Calculated properties

r²SCAN+rVV10 run on hydroxyl-covered (0001) face of alpha-Al2O3 with 15.3 bridged OH groups/nm², band of the O-H stretch of hydrogen-bonded OH bonded to two Al (one mode per cell) at the reacting site after the step O-H* + RuCp2 → O-Ru(C5H5)* + CpH, A_cell = 1.4 nm² (remark: such values missed their lab check in r2SCAN+rVV10; the product may have lower forms; rough for a hydrogen-bonded group) finished: anharmonicity-corrected wavenumber (Morse model) = 3544 1/cm
r2SCAN meta-GGA run on amorphous GaZnO_x (Ga/Zn = 1/2), Zn atom (bonded to 5 O; 3.12 Å from the defect) at an O vacancy holding two H (charge 0; as two H on metals; the missing O was bonded to 1 Ga and 3 Zn; nearest metals Zn at 2.0 Å, Ga at 2.2 Å, Zn at 2.3 Å, Zn at 2.3 Å and Ga at 3.3 Å) (remark: not checked against measurements; a learned potential made the glass; with the core hole its sign may differ) finished: initial-state chemical shift of the Zn 1s binding energy from its mean in the defect-free film = -0.56 eV, ΔE_B(Zn 1s, initial state) with respect to the same site in the defect-free cell = 0.01 eV
ωB97M-V//ωB97X-D3(BJ) run on gaseous Pd(MeCp)(allyl), name: (allyl)(methylcyclopentadienyl)palladium finished: energy change of the cation on relaxation from the neutral geometry = -0.38 eV
BEEF-vdW on rev-vdW-DF2 geometries run on bare monoclinic HfO2(001), ordered monolayer of the carboxylic acid C13H10O2 (R-COOH → RCOO* + H*, R = biphenyl-4-yl, H* on a surface anion), 2.53 molecules per nm², 2 per cell (remark: not checked against measurements; the surface may rebuild to a lower form; includes a rearrangement of the surface) finished: ΔE_rxn per molecule (vs uncoated surface + gas, negative if favourable) = -2.50 eV